First-principles data

hexagonal ScTiB4 (space group P6/mmm, no. 191), superlattice period 1 + 1 / r2SCAN (remark: doubtful: two programs disagree under PBEsol) / phonon-limited resistivity at 300 K 7.1 μΩ cm